film of tetragonal Mo5Si3(101) on orthorhombic CdP2(010)
functional: r²SCAN+rVV10 with HSE06 band edges
remark: this method failed a lab check: a barrier's change between two metals on one substrate
electron barrier: 1.29 eV
hole barrier: 0.823 eV

Mn3 Si1 W2 (space group P6_3/mmc)
functional: r²SCAN
strain at the best simple match to Co(0001) that keeps its symmetry: 3.8 %

trigonal SrMg2Sb2(10-11) with a face-centered cubic Al(100) overlayer
functional: r²SCAN+rVV10
shortest distance across: 2.88 Å
interface dipole: 0.840 eV

F-43m InAs(110) on F-43m CdSe(110)
functional: r²SCAN+rVV10
work of separation: 1.13 J/m²
shortest distance across: 2.60 Å
interface dipole: -0.220 eV

P-3m1 BaMg2P2(0001) on Fd-3m Si(110), fit 3
functional: r²SCAN+rVV10
work of separation: 1.20 J/m²
shortest distance across: 2.27 Å
interface dipole: -1.63 eV

N-terminated MoN(11−20)/Ni(111) interface
functional: r²SCAN+rVV10
work of separation: 2.39 J/m²
work of adhesion (at most twice the metal's surface energy): 2.39 J/m²
contact angle: 91.9 degrees
spacing: 0.936 Å

trigonal CaI2(0001) on top of hexagonal PbI2(0001) [4H polytype]
functional: r²SCAN+rVV10 with HSE06 band edges
valence offset (film less substrate): -0.453 eV
conduction offset (film less substrate): 1.63 eV

Ga2 Ge1 Mg1 O6 (space group P2_1/c), carriers: electrons
functional: HSE
electron mass in HSE06, in the lightest direction: 0.32 mₑ
electron mass in HSE06, in the heaviest direction: 0.35 mₑ
assured density-of-states mass of the electrons in HSE06: 0.32 mₑ
complexity factor of the electrons in HSE06: 1
assured complexity factor of the electrons in HSE06: 1
least vertical distance from the electrons' band to the next, near its edge, in HSE06: 2.25 eV

P42/mnm MgF2(110) on Fd-3m Si(110)
functional: r²SCAN+rVV10
work of separation: 0.832 J/m²
shortest distance across: 1.79 Å
interface dipole: -0.433 eV

Im-3m V(100) on Fm-3m CaO(100)
functional: r²SCAN+rVV10
remark: this method failed a lab check: work of separation
work of separation: 1.57 J/m²

spinel ZnIn2O4
functional: HSE06 with spin-orbit coupling where it matters, over all directions
electron effective mass: 0.24 electron masses

trigonal Si3N4(10-10) with an orthorhombic Na2PtO2(010) overlayer, coincidence cell 2
functional: r²SCAN+rVV10
work of separation: 2.13 J/m²
shortest distance across: 1.64 Å
interface dipole: -2.06 eV

amorphous ZrO2 with a CaCd overlayer
functional: r²SCAN
remark: a learned potential made the glass
work function of the parted electrode: 2.88 eV
unrelaxed work of separation: 2.71 J/m²

cubic BaZrO3(100) on top of chalcopyrite MgGeP2(001)
functional: r²SCAN+rVV10 with HSE06 band edges
valence offset (film less substrate): -3.01 eV
conduction offset (film less substrate): -0.417 eV

half-Heusler YPtSb(110) with an orthorhombic GeSe(100) overlayer
functional: r²SCAN+rVV10
work of separation: 0.964 J/m²
shortest distance across: 2.46 Å
interface dipole: 0.368 eV

Cd1 Mg1 S4 Zn2 (space group I-4), partner: Ag(001)
functional: r²SCAN
work of adhesion to Ag(001) by r2SCAN: 0.51 J/m²
wetting ratio with Ag(001) by r2SCAN: 0.25

film of cubic CoAl(110) on cubic antiperovskite K3OI(110)
functional: r²SCAN+rVV10 with HSE06 band edges
remark: this method failed a lab check: a barrier's change between two metals on one substrate
electron barrier: 1.83 eV
hole barrier: 0.526 eV

KTa0.5Sb0.5O3/SrSnO3 on CaZr0.75Ti0.25O3(001)
functional: a dielectric-dependent hybrid + spin-orbit coupling
remark: this method failed a lab check: barrier for electrons
electron barrier from the first layer into the second: -0.704 eV

Im-3m Cr(110) on Ia-3 Lu2O3(110)
functional: r²SCAN+rVV10
shortest distance across: 2.05 Å
interface dipole: 2.88 eV

rhombohedral Bi(01-12) with a tetragonal Nb5Si3(110) overlayer
functional: r²SCAN+rVV10
work of separation: 2.37 J/m²
shortest distance across: 2.69 Å
contact potential: -0.0528 eV

CaO(001)/Zn(0001) interface
functional: r²SCAN+rVV10 with HSE06 band edges
electron barrier: 2.74 eV

Fm-3m CaO(100) on P-6m2 InSe(0001)
functional: r²SCAN+rVV10
work of separation: 0.353 J/m²
shortest distance across: 3.18 Å
interface dipole: -0.291 eV

tetragonal Ta2Si(112) with a cubic HoTe(100) overlayer
functional: r²SCAN+rVV10
work of separation: 2.04 J/m²
shortest distance across: 2.75 Å
contact potential: -0.812 eV

film of monoclinic Ni3Sn4(100) on rhombohedral NaRhO2(0001)
functional: r²SCAN+rVV10 with HSE06 band edges
remark: this method failed a lab check: a barrier's change between two metals on one substrate
electron barrier: 1.82 eV
hole barrier: 1.42 eV

Pnma Ca2Sn(001) on P3221 SiO2(10-10)
functional: r²SCAN+rVV10 with HSE06 band edges
valence offset (film less substrate): 5.16 eV
conduction offset (film less substrate): -2.32 eV

t-HfO2(101) on top of trigonal CaCd2P2(0001)
functional: r²SCAN+rVV10 with HSE06 band edges
valence offset (film less substrate): -3.80 eV
conduction offset (film less substrate): 0.882 eV

Sb(01-12)–1L α-In2Se3 (octahedral In down) interface
functional: r²SCAN+rVV10
unrelaxed work of separation: 0.357 J/m²
spacing: 3.34 Å
work function of the contact: 4.29 eV
change of vacuum level on adding the sheet: -0.463 eV

F-43m BeSe(110) on P63/mmc WSe2(0001), fit 2
functional: r²SCAN+rVV10
work of separation: 0.239 J/m²
shortest distance across: 3.61 Å
interface dipole: -0.0546 eV

C2/c LiTa3O8(110) on Pca21 ZrO2(100), fit 2
functional: r²SCAN+rVV10
work of separation: 1.54 J/m²
shortest distance across: 1.91 Å
interface dipole: 1.05 eV

Ba1 Ni2 Si2 (space group Cmcm)
functional: r²SCAN, for its lowest face
surface energy: 0.85 J/m²

GdSi on SiGe(001)
functional: r²SCAN with HSE06 band edges
remark: 4f levels left out
electron barrier: 0.483 eV
hole barrier: 0.552 eV

trigonal CaMg2Sb2(0001) with a hexagonal close-packed Lu(0001) overlayer
functional: r²SCAN+rVV10
remark: this method failed a lab check: work of separation
work of separation: 1.52 J/m²